Calculated properties

[a test of r2SCAN's magnetic order (no splitting calculated)] tetragonal manganese selenide (MnSe) [No. 129] (remark: not an altermagnet): average altermagnetic spin splitting (HSE06) = 0.000 eV
[HSE06] monoclinic FeHNiO₆Te [No. 4]: average altermagnetic spin splitting (HSE06) = 0.062 eV
[a test of r2SCAN's magnetic order (no splitting calculated)] tetragonal Ba₂FeMnO₁₂Sr₂TaW [No. 81] (remark: not an altermagnet): average altermagnetic spin splitting (HSE06) = 0.000 eV
[HSE06] orthorhombic Ni₂O₄Pd [No. 65]: average altermagnetic spin splitting (HSE06) = 0.087 eV